DFT results

crystal & space group & method & shear modulus μ [GPa] & Young's modulus (Y) [GPa] \\
\hline
half-Heusler RhSbTh & - & r²SCAN & 47 & 125 \\
BaSe2Sn2Te & P-3m1 & r2SCAN+rVV10 & 25 & 64 \\